Simulation summary

La2Ni2SbAs in P-6m2 | r2SCAN | arsenic 4p occupation number per atom 3.8 | mean energy of the filled arsenic 4p states measured from the Fermi level -3.41 eV
Sb3NS3 in #176 | r2SCAN+rVV10 | antimony 5s occupation number per atom 1.8 | band center ε_5s − E_VBM of occupied Sb states -8.06 eV | antimony 5p occupation number per atom 1.9 | band center ε_5p − E_VBM of occupied Sb states -3.70 eV | nitrogen 2p occupation number per atom 4.3 | band center ε_2p − E_VBM of occupied N states -3.77 eV
K2CuAs in #63 | r2SCAN+rVV10 | potassium 3p occupation number per atom 6.0 | band center ε_3p − E_VBM of occupied K states -14.82 eV | copper 3d occupation number per atom 9.8 | band center ε_3d − E_VBM of occupied Cu states -2.01 eV | arsenic 4s occupation number per atom 1.7 | band center ε_4s − E_VBM of occupied As states -9.88 eV
Ba10MnRu4O20 in #139 | r2SCAN+U | oxygen 2p occupation number per atom 5.1 | mean energy of the filled oxygen 2p states measured from the Fermi level -3.39 eV
La7PN5 in Cmcm | r2SCAN | lanthanum 5d occupation number per atom 1.6 | mean energy of the filled lanthanum 5d states measured from the Fermi level -2.52 eV | lanthanum 4f occupation number per atom 0.2 | mean energy of the filled lanthanum 4f states measured from the Fermi level -2.43 eV | phosphorus 3p occupation number per atom 3.8 | mean energy of the filled phosphorus 3p states measured from the Fermi level -2.72 eV
ScZr2Ru4Al in #166 | r2SCAN | scandium 3d occupation number per atom 1.8 | mean energy of the filled scandium 3d states measured from the Fermi level -2.04 eV | zirconium 4d occupation number per atom 2.9 | mean energy of the filled zirconium 4d states measured from the Fermi level -2.54 eV | ruthenium 4d occupation number per atom 7.5 | mean energy of the filled ruthenium 4d states measured from the Fermi level -2.08 eV
ScHfTa2C4 in #10 | r2SCAN | scandium 3d occupation number per atom 1.8 | hafnium 5d occupation number per atom 2.8 | tantalum 5d occupation number per atom 3.6 | carbon 2p occupation number per atom 3.4 | mean energy of the filled carbon 2p states measured from the Fermi level -3.71 eV
BaLaGe in #129 | r2SCAN | barium 5p occupation number per atom 5.9 | mean energy of the filled barium 5p states measured from the Fermi level -14.20 eV | lanthanum 5d occupation number per atom 2.3 | mean energy of the filled lanthanum 5d states measured from the Fermi level -1.49 eV | lanthanum 4f occupation number per atom 0.2 | mean energy of the filled lanthanum 4f states measured from the Fermi level -0.89 eV
LaNdCu2O2Te2 in #99 | r2SCAN | lanthanum 5d occupation number per atom 1.4 | band center ε_5d − E_VBM of occupied La states -4.41 eV | lanthanum 4f occupation number per atom 0.2 | band center ε_4f − E_VBM of occupied La states -3.37 eV | neodymium 5d occupation number per atom 1.4 | band center ε_5d − E_VBM of occupied Nd states -4.40 eV
YOsB2 in #62 | r2SCAN | yttrium 4d occupation number per atom 2.1 | mean energy of the filled yttrium 4d states measured from the Fermi level -3.03 eV | osmium 5d occupation number per atom 6.8 | mean energy of the filled osmium 5d states measured from the Fermi level -3.15 eV | boron 2p occupation number per atom 2.5 | mean energy of the filled boron 2p states measured from the Fermi level -4.28 eV
HfCuSiP in P4/nmm | r2SCAN | phosphorus 3p occupation number per atom 4.0 | mean energy of the filled phosphorus 3p states measured from the Fermi level -4.68 eV
YAgGe2S6 in #15 | r2SCAN | silver 4d occupation number per atom 9.8 | band center ε_4d − E_VBM of occupied Ag states -2.81 eV | yttrium 4d occupation number per atom 1.6 | germanium 4s occupation number per atom 1.2 | band center ε_4s − E_VBM of occupied Ge states -10.39 eV | germanium 4p occupation number per atom 2.1
K3Cu2Br2Cl5 in #139 | r2SCAN+U+rVV10 | potassium 3p occupation number per atom 6.0 | mean energy of the filled potassium 3p states measured from the Fermi level -12.29 eV | copper 3d occupation number per atom 9.5 | mean energy of the filled copper 3d states measured from the Fermi level -3.40 eV | bromine 4p occupation number per atom 5.6 | mean energy of the filled bromine 4p states measured from the Fermi level -1.71 eV
ZrCoAl in #189 | r2SCAN | zirconium 4d occupation number per atom 3.2 | mean energy of the filled zirconium 4d states measured from the Fermi level -2.18 eV | cobalt 3d occupation number per atom 7.9 | mean energy of the filled cobalt 3d states measured from the Fermi level -1.96 eV | aluminum 3p occupation number per atom 2.4 | mean energy of the filled aluminum 3p states measured from the Fermi level -2.82 eV
NbAsO4 in #33 | r2SCAN | oxygen 2p occupation number per atom 4.9 | band center ε_2p − E_VBM of occupied O states -2.80 eV
Na2Li2OsO6 in P-31m | r2SCAN | osmium 5d occupation number per atom 4.6 | band center ε_5d − E_VBM of occupied Os states -5.43 eV | oxygen 2p occupation number per atom 4.9 | band center ε_2p − E_VBM of occupied O states -1.93 eV
LaPdSn3 in #31 | r2SCAN | lanthanum 5d occupation number per atom 2.2 | mean energy of the filled lanthanum 5d states measured from the Fermi level -2.73 eV | lanthanum 4f occupation number per atom 0.2 | mean energy of the filled lanthanum 4f states measured from the Fermi level -1.47 eV | palladium 4d occupation number per atom 9.3 | mean energy of the filled palladium 4d states measured from the Fermi level -3.90 eV
C9H10NO9Tb in #2 | r2SCAN+rVV10 | nitrogen 2p occupation number per atom 3.7 | band center ε_2p − E_VBM of occupied N states -6.48 eV | hydrogen 1s occupation number per atom 0.5 | band center ε_1s − E_VBM of occupied H states -6.12 eV | terbium 5d occupation number per atom 1.2 | band center ε_5d − E_VBM of occupied Tb states -4.64 eV
Pd2HfTe3 in #11 | r2SCAN+rVV10 | tellurium 5p occupation number per atom 4.2 | mean energy of the filled tellurium 5p states measured from the Fermi level -2.87 eV
Ca3YAs3 in #198 | r2SCAN | yttrium 4d occupation number per atom 1.9 | arsenic 4s occupation number per atom 1.7 | band center ε_4s − E_VBM of occupied As states -9.92 eV | arsenic 4p occupation number per atom 4.6 | band center ε_4p − E_VBM of occupied As states -1.84 eV
Sr6PaO8 in #225 | r2SCAN | protactinium 6d occupation number per atom 1.6 | band center ε_6d − E_VBM of occupied Pa states -6.04 eV | protactinium 5f occupation number per atom 1.9 | band center ε_5f − E_VBM of occupied Pa states -2.69 eV | oxygen 2p occupation number per atom 5.2 | band center ε_2p − E_VBM of occupied O states -5.12 eV
Ba8PdSn2 in C2/m | r2SCAN | tin 5p occupation number per atom 4.3 | mean energy of the filled tin 5p states measured from the Fermi level -1.46 eV
La3ZnN in #62 | r2SCAN+rVV10 | nitrogen 2p occupation number per atom 3.9 | mean energy of the filled nitrogen 2p states measured from the Fermi level -3.06 eV
Zr6RuZn5 in Cmmm | r2SCAN | zirconium 4d occupation number per atom 3.4 | mean energy of the filled zirconium 4d states measured from the Fermi level -1.98 eV | ruthenium 4d occupation number per atom 7.3 | mean energy of the filled ruthenium 4d states measured from the Fermi level -2.75 eV | zinc 3d occupation number per atom 9.9 | mean energy of the filled zinc 3d states measured from the Fermi level -7.41 eV
CaPbGeBr6 in #163 | r2SCAN+rVV10 | lead 6s occupation number per atom 2.0 | band center ε_6s − E_VBM of occupied Pb states -7.24 eV | lead 6p occupation number per atom 1.3 | germanium 4s occupation number per atom 2.0 | band center ε_4s − E_VBM of occupied Ge states -6.35 eV | germanium 4p occupation number per atom 1.6
La3RuAl3Si2 in #189 | r2SCAN | lanthanum 5d occupation number per atom 2.3 | mean energy of the filled lanthanum 5d states measured from the Fermi level -2.41 eV | lanthanum 4f occupation number per atom 0.2 | mean energy of the filled lanthanum 4f states measured from the Fermi level -1.68 eV | ruthenium 4d occupation number per atom 7.4 | mean energy of the filled ruthenium 4d states measured from the Fermi level -1.97 eV
BaAlSn2 in #63 | r2SCAN | barium 5p occupation number per atom 6.0 | mean energy of the filled barium 5p states measured from the Fermi level -14.15 eV | aluminum 3p occupation number per atom 2.3 | mean energy of the filled aluminum 3p states measured from the Fermi level -3.73 eV | tin 5s occupation number per atom 1.5 | mean energy of the filled tin 5s states measured from the Fermi level -7.42 eV
Li6Mn5SbO12 in C2 | r2SCAN+U | manganese 3d occupation number per atom 5.0 | band center ε_3d − E_VBM of occupied Mn states -3.83 eV | antimony 5s occupation number per atom 0.7 | band center ε_5s − E_VBM of occupied Sb states -9.43 eV | antimony 5p occupation number per atom 1.1 | band center ε_5p − E_VBM of occupied Sb states -6.37 eV
C13H11BF2N2O in #2 | r2SCAN+rVV10 | carbon 2p occupation number per atom 2.8 | band center ε_2p − E_VBM of occupied C states -5.14 eV | hydrogen 1s occupation number per atom 0.7 | band center ε_1s − E_VBM of occupied H states -5.66 eV | boron 2p occupation number per atom 1.0 | band center ε_2p − E_VBM of occupied B states -6.84 eV
CsTlCeCl6 in P-31c | r2SCAN+rVV10 | cerium 4f occupation number per atom 1.0 | band center ε_4f − E_VBM of occupied Ce states -0.99 eV | chlorine 3p occupation number per atom 5.4 | band center ε_3p − E_VBM of occupied Cl states -1.34 eV
La8As3TeSe4 in #166 | r2SCAN+rVV10 | lanthanum 5d occupation number per atom 2.0 | lanthanum 4f occupation number per atom 0.2 | mean energy of the filled lanthanum 4f states measured from the Fermi level -2.29 eV | arsenic 4s occupation number per atom 1.5 | mean energy of the filled arsenic 4s states measured from the Fermi level -10.60 eV | arsenic 4p occupation number per atom 3.7
RhPd14Ga in #38 | r2SCAN | rhodium 4d occupation number per atom 8.2 | mean energy of the filled rhodium 4d states measured from the Fermi level -2.43 eV | palladium 4d occupation number per atom 9.3 | mean energy of the filled palladium 4d states measured from the Fermi level -2.63 eV | gallium 4s occupation number per atom 1.1 | mean energy of the filled gallium 4s states measured from the Fermi level -7.07 eV